At the HSE06 on r2SCAN geometries level, an O atom (bonded to 2 Ga and 2 Zn; 3.15 Å from the defect) at an O vacancy (charge 0; the missing O was bonded to 2 Ga and 1 Zn; nearest metals Zn at 1.5 Å, Ga at 1.9 Å, Ga at 2.4 Å, Zn at 3.2 Å and Zn at 3.4 Å) in amorphous Ga-Zn oxide (Ga:Zn = 1:2) (remark: such values missed their lab check; a learned potential made the glass) shows a nuclear quadrupole coupling constant C_Q of ¹⁷O of 2.40 MHz.
At the HSE06 on r2SCAN geometries level, an O atom (bonded to 2 In and 1 Ga; 2.89 Å from the defect) at an O vacancy with one H 2.5 Å away (charge -1; as H on metal; the missing O was bonded to 2 In and 1 Ga; the metals nearest to the vacant site are In at 1.4 Å, Ga at 1.6 Å, In at 2.2 Å, In at 3.2 Å and In at 3.5 Å) in amorphous InGaZnO_x (In/Ga/Zn molar ratio 10/1/1) (remark: such values missed their lab check; a learned potential made the glass; metals trap two of the electrons, and in HSE06 such forms are almost never as stable as charge +1) shows a nuclear quadrupole coupling constant C_Q of ¹⁷O of 5.28 MHz.
According to r2SCAN meta-GGA, an O atom (bonded to 1 In and 2 Ga; 3.94 Å from the defect) at an O vacancy with two H 2.1 and 4.1 Å away (charge +2; as one H on metal and a hydroxyl; the missing O was bonded to 1 In and 2 Ga; the metals nearest to the vacant site are Ga at 2.4 Å, In at 2.5 Å, Ga at 2.6 Å, In at 3.2 Å and In at 3.3 Å) in amorphous InGaZnO_x (In/Ga/Zn molar ratio 3/2/1) (remark: such values missed their lab check; a learned potential made the glass) has a nuclear quadrupole coupling constant C_Q of ¹⁷O of 6.10 MHz and an electric-field-gradient (EFG) asymmetry η of 0.09.
According to LAK on r2SCAN geometries, an O atom (bonded to 2 Ga and 1 Zn; 3.56 Å from the defect) at an O vacancy (charge 0; the missing O was bonded to 1 In, 1 Ga and 2 Zn; nearest metals In at 1.6 Å, Ga at 1.9 Å, Zn at 2.1 Å, Zn at 2.1 Å and Zn at 3.5 Å) in amorphous InGaZnO_x (In/Ga/Zn molar ratio 1/3/6) (remark: such values missed their lab check; a learned potential made the glass) has a nuclear quadrupole coupling constant C_Q of ¹⁷O of 3.88 MHz.
According to r2SCAN meta-GGA, an O atom (bonded to 2 In and 2 Zn; 3.61 Å from the defect) at an O vacancy with one H 3.3 Å away (charge -1; as H on metal; the missing O was bonded to 3 In and 1 Zn; the metals nearest to the vacant site are In at 1.8 Å, In at 1.9 Å, In at 2.0 Å, In at 3.4 Å and In at 3.5 Å) in amorphous oxide of In and Zn in the atomic ratio 2:1 (remark: such values missed their lab check; a learned potential made the glass; metals trap two of the electrons, and in HSE06 such forms are almost never as stable as charge +1) has a nuclear quadrupole coupling constant C_Q of ¹⁷O of -4.63 MHz and an electric-field-gradient (EFG) asymmetry η of 0.55.
According to LAK on r2SCAN geometries, an O atom (bonded to 1 In and 3 Zn; 3.45 Å from the defect) at an O vacancy (charge 0; the missing O was bonded to 1 In and 3 Zn; nearest metals Zn at 1.6 Å, Zn at 2.1 Å, Zn at 2.3 Å, In at 2.6 Å and Zn at 3.3 Å) in amorphous In-Zn oxide (In:Zn = 1:5) (remark: such values missed their lab check; a learned potential made the glass; the sign means little, as η is near 1) has a nuclear quadrupole coupling constant C_Q of ¹⁷O of 2.07 MHz.
At the r2SCAN with semicore states level, an O atom (bonded to 2 Ga and 2 Zn at 1.86 to 2.22 Å) in amorphous InGaZnO_x (In/Ga/Zn molar ratio 1/4/1) (defect-free, quenched sample 5) (remark: such values missed their lab check; a learned potential made the glass) shows a nuclear quadrupole coupling constant C_Q of ¹⁷O of 3.81 MHz.
According to HSE06 on r2SCAN geometries, an O atom (neighbours Ga at 1.87 Å (which has 4 O), Ga at 1.94 Å (3 O), In at 2.21 Å (6 O); 3.27 Å from the defect) at an O vacancy (charge 0; the missing O was bonded to 2 In and 2 Ga; nearest metals Ga at 1.5 Å, Ga at 1.7 Å, In at 2.5 Å, In at 2.7 Å and In at 3.6 Å) in amorphous oxide of In and Ga in the atomic ratio 3:1 (remark: such values missed their lab check; a learned potential made the glass) has a nuclear quadrupole coupling constant C_Q of ¹⁷O of 4.55 MHz and an electric-field-gradient (EFG) asymmetry η of 0.67.